{"formula": "m-HfO2 (-111) slab in vacuum (P21/c, 6 cation layers)", "case": "2×1 cell, bare, doped with 2 Al for Hf and 1 O vacancy per 87 Å² cell, dopants in the second cation layer", "xc": "r²SCAN+rVV10", "remark": "not checked against measurements", "energy of solution with corundum consumed and monoclinic HfO2 released [eV per Al]": 1.499, "vacuum-level step change ΔΔE_vac (doped minus undoped, dopant side minus opposite side) [eV]": -0.25}
{"formula": "freestanding ZrO2 membrane with (001) faces and 6 cation layers, derived from the polar oIII polymorph (Pca2_1)", "case": "polar axis c, 1×2 cell, with 2 × (OH⁻ added on the positive face and H⁺ added on the negative face), doped with 1 Al for Zr and 1 interstitial H per 53 Å² cell, dopants in the middle layers", "xc": "r²SCAN on r²SCAN+rVV10 geometries", "remark": "not checked against measurements", "energy to incorporate Al from α-Al₂O₃ and H2O while expelling monoclinic ZrO2 [eV per Al]": 0.561}